| compound | space group | system | functional | remark | result |
|---|---|---|---|---|---|
| gas-phase reaction SiCl(NH2)3 → SiCl(NH2)2 + NH2 | - | - | a collision-limit estimate on ωB97M-V//PBE0-D3(BJ) | not checked against measurements | common logarithm of an upper bound on the high-pressure-limit rate constant in s⁻¹ at 200 °C -33.3; common logarithm of an upper bound on the high-pressure-limit rate constant in s⁻¹ at 300 °C -24.2; common logarithm of an upper bound on the high-pressure-limit rate constant in s⁻¹ at 400 °C -17.8 |
| Ti-alloyed polar Pca2₁ HfO$_{2}$ with Ti on 12.5% of cation sites | - | stress-free, one quasi-random Hf28Ti4O64 cell, lowest unconstrained path found for polarization reversal in 32 formula units | DFT-PBEsol | not checked against measurements; the saddle is unconfirmed | polarisation switching barrier 44.5 meV per formula unit |
| O-vacancy defect near the interface of an amorphous HfO$_{2}$ film on amorphous InGaZnO$_{4}$ | - | 5.1 Å into the amorphous InGaZnO4 from interface 1, at a site bonded to 2 Ga + 1 In + 1 Zn | hybrid DFT (HSE06) | one site in one model; this method missed its lab check | isotropic 69Ga hyperfine parameter at the most spin-polarized atom in charge state +1 2788.3 MHz |
| clean (100) facet of Cu | - | HfCl4 adsorbed on a full inhibitor layer of (dimethylamino)trimethylsilane (bound by SiMe3(NMe2) → SiC5H14N* + ½ H2; 2.0 per nm²), 1.01 nm² cell | transition-state theory on r2SCAN+rVV10 | not checked against measurements; it binds more strongly between the inhibitors; rates may be too high at low temperature; with estimated vibrations | Arrhenius activation energy for molecular desorption (250 °C) 0.94 eV; log10 of the prefactor of molecular desorption in s⁻¹ at 250 °C 15.9; base-10 logarithm of the rate constant for desorption of the intact molecule in s⁻¹ at 150 °C 4.6; base-10 logarithm of the rate constant for desorption of the intact molecule in s⁻¹ at 250 °C 6.8; base-10 logarithm of the rate constant for desorption of the intact molecule in s⁻¹ at 350 °C 8.3 |
| gas-phase dissociation Si(OH)(OtBu)3 → Si(OH)(OtBu)2 + OtBu | - | - | B2GP-PLYP-D3(BJ)//ωB97X-D3(BJ) | not checked against measurements | D_0 5.45 eV |
| an O vacancy with added 2 H near the interface of amorphous Al2O3 on amorphous InGaZnO4 | - | 1.2 Å into the amorphous Al2O3 from interface 1 | hybrid DFT (HSE06) | one site in one model; a metastable level; the passivant doesn't stay bonded at the defect; includes a wider rearrangement of the stack; its depth differs with its charge; this method missed its lab check | E(+3/+2) − E$_{V}$, with E$_{V}$ of amorphous InGaZnO$_{4}$ 1.77 eV |
| a-GaZnO (Ga:Zn = 1:5) | - | O atom (bonded to 5 Zn; 3.81 Å from the defect) at an O vacancy (charge +2; the missing O was bonded to 1 Ga and 2 Zn; nearest metals Zn at 2.0 Å, Ga at 2.0 Å, Zn at 2.5 Å, Zn at 3.2 Å and Ga at 3.2 Å) | LAK on r2SCAN geometries | such values missed their lab check; a learned potential made the glass | ¹⁷O quadrupole coupling C_Q (eQV_zz/h) -1.01 MHz |
| reaction [Mn(NH$_{3}$)$_{2}$(H$_{2}$O)$_{4}$]²⁺ + NH$_{3}$ ⇌ [Mn(NH$_{3}$)$_{3}$(H$_{2}$O)$_{3}$]²⁺ + H$_{2}$O in aqueous solution | - | - | ωB97M-V/SMD//B3LYP-D4 with 12 explicit outer waters | this method missed its lab check; the method's mean absolute error on like measurements is 1.8 log units | log stability constant (log₁₀ K) at 25 °C 2.7; standard Gibbs free energy of reaction at 25 °C -15.6 kJ mol⁻¹ |
| dimerized (100) surface of Si$_{0.5}$Ge$_{0.5}$ with (2×1) periodicity and one hydrogen atom adsorbed on each dimer atom | - | C atom (in CH3; bonded to 3 H, and to Si of the surface) of reacted GaMe3 (split into C2H6Ga (on Ge) and CH3 (on Si)), coverage 0.82 per nm² | r2SCAN ΔSCF on r2SCAN+rVV10 geometries | not checked against measurements; one random arrangement of the alloy; other products may be lower | C 1s BE shift relative to C coordinated to 3 H and one Ga in trimethylgallium (TMG) vapor -0.51 eV; initial-state part of the C 1s shift (relative to C bonded to 3 H and Ga in gaseous GaMe3) 1.36 eV; final-state (screening) part of the C 1s shift (relative to C bonded to 3 H and Ga in gaseous GaMe3) -1.87 eV |
| polar o-phase (Pca21) HfO$_{2}$ (101) film with 8 layers of metal ions and vacuum on both sides | - | polar axis c, with 4 H2O taken up on each face and 1 × (H⁺ taken off on the positive face and H⁺ added on the negative face) per 36 Å² cell | r2SCAN+rVV10 | not checked against measurements | avg. cation Bader charge, cation layer no. 1 from positive polar face 2.66 e; avg. cation Bader charge, cation layer no. 2 from positive polar face 2.68 e; avg. cation Bader charge, cation layer no. 3 from positive polar face 2.66 e; avg. cation Bader charge, cation layer no. 4 from positive polar face 2.66 e; avg. cation Bader charge, cation layer no. 5 from positive polar face 2.66 e; avg. cation Bader charge, cation layer no. 6 from positive polar face 2.66 e |
| VN | P-6m2, no. 187 | interstitial H diffusion, at the highest saddle for diffusion along [001], H next to 1 N | DFT (r2SCAN) | - | minimum H-N distance 1.10 Å; separation of the hydrogen atom from the closest ideal H-neighboring nitrogen lattice site 1.10 Å; H hop length 2.64 Å |
| amorphous InGaZnO4 (cooled at 3 K/ps) | - | O atom (bonded to 2 In and 1 Ga; 2.93 Å from the defect) at interstitial H (charge -1; as H on metal; nearest metals Ga at 1.7 Å, Zn at 1.9 Å, Ga at 2.4 Å, Ga at 2.6 Å and Ga at 3.2 Å) | HSE06 on r2SCAN geometries | such values missed their lab check; a learned potential made the glass; usually not the lowest form at this charge | ¹⁷O quadrupole coupling C_Q (eQV_zz/h) 5.16 MHz |